Simulation summary

Ta in Im-3m by PET-OMat-S (machine-learned potential) => K_0 187 GPa; vs measured: bulk modulus 196.3 GPa
Ag in Fm-3m by RPBE => K_0 86 GPa; vs measured: bulk modulus 101 GPa
B2 ScPt in Pm-3m by rev-vdW-DF2 => K_0 145 GPa
tetragonal Ru2Co3Ni3 in P-4m2 by PET-OMat-S (machine-learned potential) => K_0 172 GPa
Ga4TeSeS2 in P3m1 by rVV10 => K_0 32 GPa
cubic K2TaNbS6 in Fm-3m by SevenNet-0 (machine-learned potential) => K_0 67 GPa
Na6SbBi in P-6m2 by PBE => K_0 17 GPa
tetragonal Mn3NiN in P-4m2 by MACE-MPA-0 (machine-learned potential) (remark: doubtful) => K_0 108 GPa